Computed values

GaN (wurtzite), B content 8.33% of cation sites, (0001)-oriented film at -1% epitaxial strain, biaxial, one Ga44B4N48 special quasirandom structure, uniform switching through the hexagonal layered (h-BN-type) phase by r2SCAN+rVV10 -> volume per cation site (TS) 22.08 Å³, saddle-point c/a ratio 1.722, calculated VBM–CBM gap (at the transition state) 2.74 eV
(111) twin grain boundary in MnP-type NiSi decorated with interstitial N atoms, 2.63 at/nm² of solute by LAK + Landauer transport (remark: the same calculation in r2SCAN missed its lab check on pure metals' clean boundaries; the functionals differ widely on the added resistance; may not be converged) -> excess specific resistance relative to the clean boundary -0.18 fΩ m², RA product 1.45 fΩ m², mean reflection coefficient for electrons 46.8 %, ballistic Landauer conductance per unit area 0.3227 ×10¹⁵ S/m²
orthorhombic Pt1 Si1 Ti1 [Pnma, no. 62], at the r2SCAN equilibrium geometry, lattice constants ordered b < a < c by DFT-r2SCAN -> specific Sharvin conductance, (111) plane 0.0830 ×10¹⁵ S/m²
bare ruthenium(0001), reaction Ru(EtCp)2 → C14H17Ru* + H* (by C-H scission; Ru(EtCp)2 = bis(ethylcyclopentadienyl)ruthenium) at a full inhibitor layer of butanoic acid (bound by nPrCOOH → C4H7O2* + ½ H2; 6.3 per nm²), 1.57 nm² surface unit cell by r2SCAN+rVV10 (remark: not checked against measurements; a structure isn't fully relaxed; from a constrained structure, not a true saddle; the inhibitors move aside, over an unknown barrier) -> ETS − E(separated reactants) 3.80 eV, ETS − EIS, with the adsorbed state as initial state (IS) 4.34 eV, increase in TS energy caused by the inhibitor, relative to the uninhibited surface, each at its best site 6.09 eV